First-principles data

HISS gives Ir on Si's site in alpha-quartz SiO2 (P3221) (net spin 3 μB at charge 0 and 2 μB at charge -1, in a metastable form at charge -1) (remark: such values missed their lab check) a relaxation energy (charge 0, from the geometry of charge -1) of 1.09 eV, a Huang Rhys factor (charge 0, from the geometry of charge -1) of 36, an effective phonon energy (charge 0, along the 0/-1 configuration coordinate) of 23 meV, a relaxation energy (charge -1, from the geometry of charge 0) of 1.06 eV, a Huang Rhys factor (charge -1, from the geometry of charge 0) of 33 and an effective phonon energy (charge -1, along the 0/-1 configuration coordinate) of 24 meV.
DD-r2SCAN predicts that Ni on Hf's site in monoclinic HfO2 (P21/c) (net spin 2 μB at charge -2 and 1 μB at charge -3) (remark: from an extrapolated curve; such values missed their lab check) has a relaxation energy (charge -3, from the geometry of charge -2) of 1.53 eV.